formula & system & functional & remark & calculated band gap (counting any defect levels) [eV] \\
\hline
polar orthorhombic HfO$_2$ (space group 29) with a cation-site Ti fraction of 6.25% & lattice-matched to the polar phase's (111) plane under +2% biaxial strain, own minimum-energy orientation, cation disorder from a single Hf$_{30}$Ti$_2$O$_{64}$ SQS & r2SCAN+rVV10 & not checked against measurements & 3.37 \\
monoclinic (P21/c) Hf0.5Zr0.5O2 with Y on 6.25% of the cation sites, Sc on 6.25% of the cation sites and compensating vacancies on 3.12% of the O sites & stress-free, one quasi-random Hf14Zr14Y2Sc2O62 cell & HSE06 hybrid DFT & not checked against measurements & 5.30 \\